First-principles data

Formula & Space group & System & Theory & Remark & Electron affinity [eV] & observed \\
\hline
CaAgBi (10-10) & P6$_3$mc & 8.3 Å thick film & HSE06 & - & 3.9 & - \\
Sr2SeBr2 & R-3m & sheet, 2 layers & HSE06+D3 & - & 2.9 & - \\
MgSbSe$_2$Br (110) & C2/m & 11.3 Å thick film & r2SCAN & - & 4.2 & - \\
Rb$_2$MgHF$_3$ & - & (100)-cut slab, ~10 Å slab cut parallel to {100} of the tetragonal parent structure, with Tl occupying the outermost Rb sites & PBEsol & - & 2.8 & - \\
YMoN3 & C2/c & (001) surface, 8.6 Å film & r2SCAN & - & 4.2 & - \\
CaNO2Ta & No. 140 & (100) slab, 5.4 Å film & PBEsol & - & 2.7 & - \\
Cs$_4$RuO$_4$ (100) & I4/m & 12.8 Å thick film & HSE06 & not the ground state & 0.9 & - \\
CaAg$_2$SnS$_4$ (100) & I-42m & 9.2 Å thick film & r2SCAN & - & 3.9 & - \\
HfZrVS$_6$ & Cm & freestanding sheet, 2-layer slab & HSE06+D3(BJ) & doubtful & 5.8 & - \\
Ca$_2$PN$_3$ (001) & Cmce & 5.6 Å thick film & r2SCAN & - & 1.6 & - \\
Pt$_2$SSe$_3$ & - & freestanding sheet & HSE06 & doubtful & 4.4 & - \\
ZrMoSe$_4$ & Cm & freestanding sheet, 2-layer slab & HSE06+D3(BJ) & doubtful & 5.6 & - \\
CuAlTe$_2$ & Pm & freestanding sheet, 1L & rVV10 & - & 3.6 & - \\
AuAlS2 & R-3m & (11-20) surface, 12.3 Å film & HSE06 & - & 3.8 & - \\
CuInS$_2$ (11-20) & R3m & 3.9 Å thick film & N12-SX & - & 3.4 & CuInS2 (chalcopyrite, I-42d): electron affinity 4.04 eV \\
SnPt$_2$Se$_6$ & - & freestanding sheet & PBEsol & - & 4.2 & - \\